compound	symmetry	method	result
C11H12N4O	C2/c	r2SCAN+rVV10	average net Bader charge per C atom 0.37 e; average net Bader charge per H atom 0.21 e; average net Bader charge per O atom -1.31 e; average net Bader charge per N atom -1.33 e
Be3N4W	Pmn21	r²SCAN	average net Bader charge per Be atom 1.73 e; average net Bader charge per W atom 2.56 e; average net Bader charge per N atom -1.94 e
Mg2NbO6Sc	R3	r²SCAN	average net Bader charge per Mg atom 1.76 e; average net Bader charge per Sc atom 2.11 e; average net Bader charge per Nb atom 2.87 e; average net Bader charge per O atom -1.42 e
BaFeIrAs2	I-4m2	r²SCAN	average net Bader charge per Ba atom 1.31 e; average net Bader charge per Fe atom 0.65 e; average net Bader charge per Ir atom -0.67 e; average net Bader charge per As atom -0.64 e
Mo2SSe3	P3m1	r2SCAN+rVV10	average net Bader charge per Mo atom 1.12 e; average net Bader charge per Se atom -0.52 e; average net Bader charge per S atom -0.70 e
CeCl8Cs2	C2/m	r2SCAN+rVV10	average net Bader charge per Cs atom 0.89 e; average net Bader charge per Ce atom 2.20 e; average net Bader charge per Cl atom -0.50 e
Ga9La3Rh2	Immm	r²SCAN	average net Bader charge per La atom 1.40 e; average net Bader charge per Rh atom -0.85 e; average net Bader charge per Ga atom -0.28 e
Ag2AlLa6	Immm	r²SCAN	average net Bader charge per La atom 0.74 e; average net Bader charge per Ag atom -1.33 e; average net Bader charge per Al atom -1.76 e
AgCr2GaO8	P-3	r²SCAN	average net Bader charge per Ag atom 0.82 e; average net Bader charge per Ga atom 2.12 e; average net Bader charge per Cr atom 2.23 e; average net Bader charge per O atom -0.92 e
Os2U2Zn	Immm	r²SCAN	average net Bader charge per U atom 1.15 e; average net Bader charge per Os atom -1.17 e; average net Bader charge per Zn atom 0.04 e
Mo3Se2Te4	P-6m2	r2SCAN+rVV10	average net Bader charge per Mo atom 0.80 e; average net Bader charge per Te atom -0.32 e; average net Bader charge per Se atom -0.57 e
AmSb3O9	Cmcm	r²SCAN	average net Bader charge per Am atom 2.25 e; average net Bader charge per Sb atom 3.11 e; average net Bader charge per O atom -1.29 e
Mg2Rh3V	P4/mmm	r²SCAN	average net Bader charge per Mg atom 1.58 e; average net Bader charge per V atom 1.22 e; average net Bader charge per Rh atom -1.46 e
GePt6Sn	P4/mmm	r²SCAN	average net Bader charge per Pt atom -0.34 e; average net Bader charge per Sn atom 1.25 e; average net Bader charge per Ge atom 0.82 e
PbUBr6	C2/c	r2SCAN+rVV10	average net Bader charge per Pb atom 1.20 e; average net Bader charge per U atom 2.22 e; average net Bader charge per Br atom -0.57 e
ZnZr7	P4/mmm	r²SCAN	average net Bader charge per Zr atom 0.19 e; average net Bader charge per Zn atom -1.30 e
CuFeRh2	Fm-3m	r²SCAN	average net Bader charge per Fe atom 0.73 e; average net Bader charge per Rh atom -0.45 e; average net Bader charge per Cu atom 0.16 e
Mn2Rh3Ti	Cmmm	r²SCAN	average net Bader charge per Ti atom 1.54 e; average net Bader charge per Mn atom 0.77 e; average net Bader charge per Rh atom -1.03 e
Cu2Ga4Mg	C2/m	r²SCAN	average net Bader charge per Mg atom 1.58 e; average net Bader charge per Cu atom -0.17 e; average net Bader charge per Ga atom -0.31 e
Tc2O7	Pbca	r2SCAN+rVV10	average net Bader charge per Tc atom 2.64 e; average net Bader charge per O atom -0.75 e
In2Y6Zn	P-62m	r²SCAN	average net Bader charge per Y atom 1.20 e; average net Bader charge per Zn atom -2.60 e; average net Bader charge per In atom -2.30 e
Ag2InS4Sb	Pmn21	r2SCAN+rVV10	average net Bader charge per Ag atom 0.44 e; average net Bader charge per In atom 1.32 e; average net Bader charge per Sb atom 1.27 e; average net Bader charge per S atom -0.87 e
InRh5Si2Y2	P4/mbm	r²SCAN	average net Bader charge per Y atom 1.75 e; average net Bader charge per Rh atom -1.00 e; average net Bader charge per In atom 0.39 e; average net Bader charge per Si atom 0.56 e
Ba4CuIr2O9	P1	r2SCAN+U	average net Bader charge per Ba atom 1.58 e; average net Bader charge per Cu atom 1.03 e; average net Bader charge per Ir atom 1.63 e; average net Bader charge per O atom -1.18 e
BaCaF7Mo	P21/c	r2SCAN+U	average net Bader charge per Ba atom 1.76 e; average net Bader charge per Ca atom 1.69 e; average net Bader charge per Mo atom 2.15 e; average net Bader charge per F atom -0.80 e
Sb2Se	P1	r2SCAN+rVV10	average net Bader charge per Sb atom 0.32 e; average net Bader charge per Se atom -0.63 e
La2LiMnSe5	Cmc21	r²SCAN	average net Bader charge per Li atom 0.89 e; average net Bader charge per La atom 1.86 e; average net Bader charge per Mn atom 1.11 e; average net Bader charge per Se atom -1.14 e
Ti2FeNiPt2Al2	P-4m2	r²SCAN	average net Bader charge per Ti atom 1.49 e; average net Bader charge per Fe atom -0.55 e; average net Bader charge per Ni atom -0.78 e; average net Bader charge per Pt atom -2.63 e; average net Bader charge per Al atom 1.80 e
Bi3In5O12	Ia-3d	r²SCAN	average net Bader charge per Bi atom 1.98 e; average net Bader charge per In atom 1.88 e; average net Bader charge per O atom -1.28 e
Mg4HfIn7	P-3m1	r²SCAN	average net Bader charge per Mg atom 1.39 e; average net Bader charge per Hf atom 0.73 e; average net Bader charge per In atom -0.90 e
KO6SrWY	F-43m	r²SCAN	average net Bader charge per K atom 0.84 e; average net Bader charge per Sr atom 1.67 e; average net Bader charge per Y atom 2.23 e; average net Bader charge per W atom 3.18 e; average net Bader charge per O atom -1.32 e
AgCaO9P3	P-1	r²SCAN	average net Bader charge per Ag atom 0.75 e; average net Bader charge per Ca atom 1.69 e; average net Bader charge per P atom 3.87 e; average net Bader charge per O atom -1.56 e